At the DFT-HSE06 level, Cd2Zn4S5Se (R3m) shows a ΔHf of -0.87 eV atom⁻¹.
According to DFT-r2SCAN, ordered GaP0.5Sb0.5 (R3m) has a ΔHf of -0.29 eV atom⁻¹.
At the DFT-r2SCAN level, Ca2Cu4SeO3 (Cm) shows a ΔHf of -1.24 eV atom⁻¹.
According to DFT-PBEsol, Ca3MnCuO5 (Imm2) has a ΔHf of -2.26 eV atom⁻¹.
According to DFT (LDA), Mg2SnZn2Te5 (Imm2) has a ΔHf of -0.43 eV atom⁻¹.
At the BEEF-vdW level, InCu3S2 (C2/m) shows a ΔHf of -0.22 eV atom⁻¹.
According to DFT (LDA), ScPtAl (P-62m) (remark: doubtful: it includes the strain energy of another functional's geometry) has a ΔHf of -1.12 eV atom⁻¹.
According to PET-OMat-S (machine-learned potential), CsLaIn2Br6 (R3) has a ΔHf of -1.59 eV atom⁻¹.
At the DFT-HSE06 level, Fe6AlGe (P4/mmm) (remark: doubtful: it relaxed to a cell whose proportions differ from the given one's by over 8%) shows a ΔHf of -0.14 eV atom⁻¹.
At the PET-OMat-S (machine-learned potential) level, YAuTe2 (R-3m) shows a ΔHf of -0.85 eV atom⁻¹.
According to optB86b-vdW, In5P2AsSb2 (R3m) (remark: doubtful: it includes the strain energy of another functional's geometry) has a ΔHf of -0.09 eV atom⁻¹.
According to revTPSS, Sc3ZnN (P63/m) (remark: doubtful: it includes the strain energy of another functional's geometry) has a ΔHf of -0.88 eV atom⁻¹.
According to DFT-r2SCAN, B6AsP3Sb2 (P1) has a ΔHf of -0.08 eV atom⁻¹.
At the r2SCAN+SOC level, Ga4AlSb4As (Imm2) shows a ΔHf of -0.26 eV atom⁻¹.
According to DFT-HSE06, Cd4SnTe5 (Immm) has a ΔHf of -0.38 eV atom⁻¹.
According to DFT-PBEsol, Ti3Al (Pmmn) has a ΔHf of -0.27 eV atom⁻¹. Experiment gives Ti3Al (P63/mmc) a formation enthalpy of -101.2 kJ/mol, or -0.26222 eV/atom (from fcc Al and alpha-Ti).